- wurtzite BeO (space group P63mc), P on O's site: HSE06 (remark: the host's gap may be too narrow; not checked against measurements) trap level E_t − E_v (2+/+) 2.85 eV, trap depth E_c − E_t (2+/+) 6.71 eV, trap level E_t − E_v (+/0) 3.16 eV, trap depth E_c − E_t (+/0) 6.41 eV, trap level E_t − E_v (0/-) 4.34 eV, trap depth E_c − E_t (0/-) 5.23 eV
- 24-formula-unit anatase TiO2 cell containing 2 Sc_Ti and 1 oxygen vacancy (V_O), most stable arrangement identified, unstressed, Pmm2 (No. 25), ideal anatase frame with a ≤ b: r2SCAN+rVV10 (remark: not checked against measurements) unit-cell edge length a 3.782 angstrom, unit cell parameter b 3.786 angstrom, lattice constant c 9.659 angstrom, V_cell/Z 34.57 Å^3
- gaseous TiBr, name: titanium monobromide: PBE0-D3(BJ)//ωB97X-D3(BJ) vertical ionisation energy (VIE) 7.08 eV
- bare Ge(100), with buckled dimers (p(2×2)), surface Ge atom (bonded to 3 Ge, and to C of the adsorbate; 0.4 Å below the adsorbate-free surface's top heavy atom) beside reacted GaMe3 (split into C2H6Ga (on Ge) and CH3 (on Ge)), coverage 0.78 per nm²: HSE06 ΔSCF on r2SCAN+rVV10 geometries (remark: its lab check passed, but had no case like this; a 3p hole stands in for the 3d one; other products may be lower) Ge 3d5/2 binding energy (referenced to the vacuum level of the adsorbate-free surface, calibrated to one measured line) 33.80 eV, Ge 3d5/2 core-level shift with respect to the substrate line -0.02 eV
- amorphous In-Ga-Zn oxide (In:Ga:Zn = 3:1:2), In atom (with a share of the trapped electrons; neighbours O at 2.09, 2.23 and 2.27 Å; nearest metal In at 2.90 Å; 3.72 Å from the defect) at interstitial H (charge -1; as a hydroxyl; nearest metals Zn at 2.3 Å, Ga at 2.4 Å, Zn at 2.7 Å, In at 2.8 Å and Ga at 2.8 Å): HSE06 on r2SCAN geometries (remark: such values missed their lab check, which had only other elements; a learned potential made the glass; it may ionize in a larger cell; metals trap two of the electrons, and in HSE06 such forms are almost never as stable as charge +1; includes a lasting rearrangement of the glass) ¹¹⁵In NQCC (C_Q) -305 MHz, asymmetry parameter of the nuclear quadrupole interaction 0.41
- gaseous CoCl2(py), name: dichloro(pyridine)cobalt: ωB97M-V//ωB97X-D3(BJ) energy of the relaxed anion relative to the anion at the neutral geometry -0.09 eV
- the reaction RhCl(CO)2* + B* → Rh(CO)2* + BCl* on Rh(111): harmonic transition-state theory on RPBE//rev-vdW-DF2 log10 of the forward rate constant in s⁻¹ at 200 °C, per site at unit coverages 10.6, log10 of the forward rate constant in s⁻¹ at 300 °C, per site at unit coverages 10.9, log10 of the forward rate constant in s⁻¹ at 400 °C, per site at unit coverages 11.2, log10 of the reverse reaction rate per site in s⁻¹ at unit coverages and 300 °C 4.9
- amorphous In-Ga-Zn oxide (In:Ga:Zn = 2:2:1), Zn atom (bonded to 4 O at 1.91 to 2.02 Å), defect-free, quenched sample 8: HSE06 on r2SCAN geometries (remark: such values missed their lab check; a learned potential made the glass) zinc-67 quadrupolar coupling C_Q 18.2 MHz
- gas-phase complex formed between NbF5 and CH3CH(CH3)OH before protolysis releases HF and leaves Nb(CH3CH(CH3)O)F4, 2S+1 = 1: ωB97M-V//ωB97X-D3(BJ) (remark: not checked against measurements) enthalpy relative to the separated reactants at 298 K -102.3 kJ/mol
- H/Ir(100) with 13.6 H atoms nm⁻² adsorbed on the originally clean surface, removal of one surface atom as Ir(g), 1.18 nm² supercell: rev-vdW-DF2//r2SCAN+rVV10 (remark: not checked against measurements; an upper bound) lowest-energy removal cost among the sites examined, any ligands taken off the surface 8.81 eV
- amorphous HfO2 film surface with an areal OH density of 6.7/nm², reaction O-H* + HfCp(NMe2)3 → O-Hf(C5H5)(NMe2)2* + HNMe2 (HfCp(NMe2)3 = (cyclopentadienyl)tris(dimethylamido)hafnium) at a full inhibitor layer of butylamine (bound by BuNH2 + OH* → C4H10N* + H2O; 4.2 per nm²), less one molecule per cell,, surface cell area 1.19 nm²: ωB97M-V//r2SCAN+rVV10 (remark: not checked against measurements; a surface atom is drawn up, over an unknown barrier; one patch of a glass that a learned potential made; the top may be a constrained point on the way into the layer) ΔE‡ relative to the separated reactants 0.57 eV, change in transition-state energy on inhibition, inhibited minus uninhibited, most favourable site on each surface 2.38 eV
- bare W(110), reaction Si(nPr)(OMe)3 → Si(nPr)(OMe)2* + OMe* (Si(nPr)(OMe)3 = trimethoxy(propyl)silane), 1.13 nm² cell, gas at 10 Pa: transition-state theory on r2SCAN+rVV10 (remark: this method missed its lab check on sticking probabilities; the adsorbed molecule has a nearly broken bond) Arrhenius activation energy referenced to the adsorbed state at 250 °C 0.13 eV, log10 of the attempt frequency for reaction from the adsorbed state in s⁻¹ at 250 °C 13.6, log k (base 10, k in s⁻¹) for the surface reaction from the adsorbed state at 250 °C 12.3
- gas-phase reaction SiH3Me + HF → SiH3F + CH4: ωB97M-V//PBE0-D3(BJ) (remark: not checked against measurements; the barrier from the reactants' complex may be much higher) apparent enthalpy barrier of the single step at 298 K, relative to infinitely separated reactants 144.8 kJ/mol, apparent Gibbs free energy barrier of the single step at 298 K and 1 bar, relative to infinitely separated reactants 185 kJ/mol, apparent Gibbs free energy barrier of the single step at 500 K and 1 bar, relative to infinitely separated reactants 213 kJ/mol, apparent Gibbs free energy barrier of the single step at 700 K and 1 bar, relative to infinitely separated reactants 241 kJ/mol
- hydrolytic Si–N scission mediated by aqueous H3PO4 in a Si(OH)3-NHSiH3 cluster representing silicon nitride, 3 additional explicit water molecules, 1 M etchant, associative mechanism: B3LYP-D4/C-PCM (remark: this method missed its lab check; ωB97M-V's Si-N barriers are far below those from measured etch rates) G(top) − G(bottom) at 25 °C for the two points that set the ωB97M-V barrier 37.7 kJ/mol
- amorphous In-Zn oxide (In:Zn = 1:3), O atom (bonded to 2 In and 2 Zn; 3.27 Å from the defect) at an O vacancy holding one H (charge -1; as H on metal; the missing O was bonded to 1 In and 3 Zn; nearest metals In at 1.4 Å, Zn at 1.8 Å, Zn at 2.1 Å, Zn at 2.7 Å and Zn at 3.3 Å): HSE06 on r2SCAN geometries (remark: such values missed their lab check; a learned potential made the glass; it may ionize in a larger cell; metals trap two of the electrons, and in HSE06 such forms are almost never as stable as charge +1) ¹⁷O QCC (C_Q) 2.79 MHz
- rutile SnO2, Pt substitutional on Sn, uncharged defects at 1E20/cm3, 300 K, relaxation-time approx.: PBEsol (partly with r2SCAN force constants) + T-matrix and Boltzmann transport (remark: the same calculation in r2SCAN missed its lab check) phonon frequency at 50% thermal conductivity accumulation 2.8 THz, cutoff phonon mean free path for 50% accumulation of κ_lat 62 nm
- ClF3 on an initially clean (100) surface of Si0.5Ge0.5 with tilted (buckled) dimers in a p(2×2) arrangement, coverage 0.82 per nm², reacted: split into Cl (on Ge) and 3 × F (on Si), 3 Cl-F bonds opened: HSE06-D3//r2SCAN+rVV10 (remark: the same calculation in r2SCAN+rVV10 missed its lab check; one random arrangement of the alloy) adsorption energy with surface reaction, referenced to the gas-phase molecule (exothermic negative) -13.78 eV
- aqueous Si-N bond rupture in the Si(NHSiH3)(OSiH3)(OH)-NHSiH3 cluster model of Si oxynitride with H3PO4 as the etching species, 3 additional explicit waters, etchant concentration 1 mol/L, associative mechanism, alternative to the lowest-energy path located: LC-ωPBE-D3(BJ)/SMD//B3LYP-D4 (remark: this method missed its lab check; ωB97M-V's Si-N barriers are far below those from measured etch rates) Gibbs energy of activation at 25 °C taken as the largest increase from the reactants or any preceding minimum 47.1 kJ/mol
- polar o-HfO2 co-doped on the cation sublattice with Y (6.25%) and Ta (6.25%), ε_biax = +2%, (001) film, one Hf28Y2Ta2O64 SQS, monodomain, axes: 1 long, 3 along P (P = 0 in fluorite): r2SCAN (remark: not checked against measurements) e33 -2.22 C/m², e31 -3.95 C/m², e32 -2.12 C/m², e15 -0.75 C/m², e24 0.35 C/m²
- BO* → B* + O* on Ru(10-15): RPBE//rev-vdW-DF2 (remark: not checked against measurements) reaction energy at infinite separation of the adsorbed species 0.42 eV
- vacant N site near the junction of Si4O5N2 with the (001) surface of Si, 3.0 Å from interface 2 in a-Si4O5N2, coordinated by 3 Si: HSE06 (remark: one site in one model; the defect moves or rebonds away from this site) total spin magnetic moment (q = +1) 0.00 μ_B, d_min(Si–Si) across the vacancy, q = +1 2.96 angstrom
- a parallel bilayer of MoS2 sliding from AbA BcB to AbA CaC stacking, at -2% biaxial strain, sites lettered from the bottom, anions in capitals: r2SCAN+rVV10 (remark: not checked against measurements) FK-model line energy of a shear stacking boundary 0.947 eV/nm, tensile domain wall energy (Frenkel-Kontorova model) 1.538 eV/nm, width of a tensile domain wall in the Frenkel–Kontorova model 7.27 nm
- amorphous In-Ga-Zn oxide (In:Ga:Zn = 5:1:6), O atom (neighbours Zn at 1.95 Å (which has 4 O), Zn at 1.98 Å (4 O), Zn at 1.99 Å (3 O), Zn at 2.00 Å (4 O); 2.34 Å from the defect) at an O vacancy (charge 0; the missing O was bonded to 1 In and 3 Zn; nearest metals In at 1.5 Å, Zn at 1.8 Å, Zn at 1.9 Å, Zn at 2.6 Å and Zn at 3.0 Å), 1 eV broadening, energy scale calibrated to ZnO's measured peak: LAK with a full core hole on r2SCAN geometries (remark: not checked against measurements; a learned potential made the glass) O K-edge absorption cross section at the 1st of 2 peaks 1.16 Mb, peak absorption cross section at the oxygen K edge (2nd peak out of 2) 0.42 Mb
- In-Ga-Zn oxide (amorphous, 2:1:1 metal atomic ratio), In atom (bonded to 5 O; 3.14 Å from the defect) at interstitial H (charge -1; as a hydroxyl; nearest metals Ga at 2.4 Å, Zn at 2.6 Å, Ga at 2.6 Å, Ga at 2.6 Å and In at 2.9 Å): r2SCAN (remark: not checked against measurements; a learned potential made the glass; the structure isn't a minimum in HSE06; metals trap two of the electrons, and in HSE06 such forms are almost never as stable as charge +1; includes a lasting rearrangement of the glass; without the cell's charged background, about 0.2 eV higher per unit of positive charge; with the core hole its sign may differ) initial-state In 1s binding energy relative to the average for indium in the defect-free film 0.20 eV, In 1s binding energy shift in the initial-state approximation, relative to the same atom without the defect -0.01 eV